Pt₅GeSi₃ (Amm2, no. 38) | PBEsol | electronic density of states near the Fermi level (within about 0.2 eV): 0.342 states/eV per atom